Computed values

[DFT-r2SCAN] Fe25Si9 (P-3): mean Bader basin volume (Fe) = 11.1 Å³, mean Bader basin volume (Si) = 12.8 Å³
[DFT-r2SCAN] tetragonal LaPt4In6 (#121): mean Bader basin volume (La) = 23.0 Å³, mean Bader basin volume (Pt) = 24.3 Å³, mean Bader basin volume (In) = 21.1 Å³
[DFT-r2SCAN] orthorhombic AlBO3 (#62): mean Bader basin volume (Al) = 3.3 Å³, mean Bader basin volume (B) = 1.3 Å³, mean Bader basin volume (O) = 12.1 Å³
[DFT-r2SCAN] hexagonal Ca3AgAl3Si2 (#189): mean Bader basin volume (Ca) = 13.6 Å³, mean Bader basin volume (Ag) = 30.0 Å³, mean Bader basin volume (Al) = 15.6 Å³, mean Bader basin volume (Si) = 33.8 Å³
[r2SCAN+rVV10] C10H18Cu2N4O10 (P-1): mean Bader basin volume (N) = 15.0 Å³, mean Bader basin volume (H) = 3.6 Å³, mean Bader basin volume (Cu) = 11.7 Å³, mean Bader basin volume (C) = 7.9 Å³, mean Bader basin volume (O) = 16.2 Å³
[DFT-r2SCAN] Y2Ag2Zn15 (R-3m): mean Bader basin volume (Y) = 16.4 Å³, mean Bader basin volume (Ag) = 18.6 Å³, mean Bader basin volume (Zn) = 15.4 Å³
[DFT-r2SCAN] tetragonal Zr2TiBi (#123): mean Bader basin volume (Zr) = 20.6 Å³, mean Bader basin volume (Ti) = 17.5 Å³, mean Bader basin volume (Bi) = 30.4 Å³
[DFT-r2SCAN] NbV6W2 (P-1): mean Bader basin volume (Nb) = 17.8 Å³, mean Bader basin volume (V) = 12.4 Å³, mean Bader basin volume (W) = 19.2 Å³
[DFT-r2SCAN] YZrNi10 (Pmmm): mean Bader basin volume (Y) = 14.0 Å³, mean Bader basin volume (Zr) = 13.6 Å³, mean Bader basin volume (Ni) = 12.7 Å³
[DFT-r2SCAN] monoclinic Co3Ni2Ir3 (#12): mean Bader basin volume (Co) = 9.8 Å³, mean Bader basin volume (Ni) = 10.7 Å³, mean Bader basin volume (Ir) = 15.9 Å³
[DFT-r2SCAN] tetragonal HfRuPtGa (#119): mean Bader basin volume (Hf) = 11.9 Å³, mean Bader basin volume (Ru) = 17.9 Å³, mean Bader basin volume (Pt) = 20.4 Å³, mean Bader basin volume (Ga) = 12.6 Å³
[DFT-r2SCAN] orthorhombic Ti11CuP8 (#55): mean Bader basin volume (Ti) = 10.4 Å³, mean Bader basin volume (Cu) = 14.0 Å³, mean Bader basin volume (P) = 21.1 Å³